Calculations on hafnium triselenide in P2₁/m with r²SCAN+D3(BJ) yield a N(E) within ~0.4 eV of E_F of 0.084 states/eV per atom.

Calculations on Pb substituting for Sn in Cu10Sn3 in P63/m (1 in 6) with PET-MAD-S 1.6 (machine-learned potential) yield an energy of substitution of 0.7 eV.

Calculations on a substitutional Si impurity at the Ge site (Si_Ge) in Au2 Ba1 Ge1 Te4 in I222 (1 in 4) with PBE0 yield a calculated largest energy gap near the Fermi level of 1.110 eV and a calculated energy of the lowest unoccupied state relative to the highest occupied state of 1.110 eV.

Calculations on a substitutional Ba impurity at the Sr site (Ba_Sr) in Ga10 Pd1 Sr2 in I4/mmm (1 in 4) with BEEF-vdW (remark: doubtful: it includes the strain energy of another functional's geometry) yield an energy of substitution of -0.2 eV.

Calculations on Cl3 F1 Rb2 V1 in Immm with DFT-PBEsol (remark: not the ground state) yield a Debye temperature from elastic constants of 227.7 K.

With DFT-PBEsol, we obtain for S substituting for O (2-fold site) in WInO4 in P21/c (1 in 16) an energy of substitution of 3.6 eV.

Calculations on a (001) film of Mo1 V1 (about 12 Å thick ({100} on the underlying cubic axes), with Re for the outermost Mo) with DFT-PBEsol yield a N(E) within ~0.2 eV of E_F of 1.060 states/eV per atom.

With hybrid DFT (HSE06), we obtain for Pt1 S1 Se5 Sn1 Zr1 in Cm a calculated electronic band gap of 1.3 eV.